WO₃ in the amorphous state, reaction W-O + HF → W-F + H-O of one molecule with one W-O bond, at one 1.71 Å bond picked for a low transition state, with the attacked W bonded to 5 O, and the leaving O to 1 W, in the product by r2SCAN+rVV10 (remark: a learned potential made the glass; other bonds change too; its cells are open ones, with large voids; the attacked bond doesn't fully break) → Bader charge on the attacked W atom 3.06 e, Bader charge on the leaving O atom -1.11 e, net Bader charge on the reacting molecule's F -0.74 e, atoms-in-molecules (AIM) net charge of the transferred hydrogen 0.66 e